First-principles data

| Crystal | Symmetry | System | Theory | Result |
|---|---|---|---|---|
| chalcopyrite copper gallium telluride | - | - | PET-OMAD-S (machine-learned potential) | V/N 26.9 Å3/atom |
| gallium aluminum nitride GaAl3N4 | Pm | +1% biaxial strain in the (010) plane | LDA | effective mass of electrons 0.28 m_e |